[r2SCAN] amorphous 1:1:2 indium-gallium-zinc oxide, O atom (bonded to 1 Ga and 3 Zn; 2.77 Å from the defect) at interstitial H (charge +1; as a hydroxyl; nearest metals Ga at 2.4 Å, Zn at 2.5 Å, Zn at 2.6 Å, Zn at 2.8 Å and Ga at 2.9 Å) (remark: such values missed their lab check; a learned potential made the glass): ¹⁷O quadrupole coupling C_Q (eQV_zz/h) = -3.15 MHz, ηQ = 0.85
[HSE06] pseudomorphic In0.5Ga0.5P on GaAs(001), Ga atom (bonded to 4 As at 2.45 Å; 9.2 Å into the GaAs from the interface) in a stack (remark: one small model of the interface; the alloy is an ordered stand-in): IAO-derived net atomic charge q(Ga) in the ground state = 0.08 e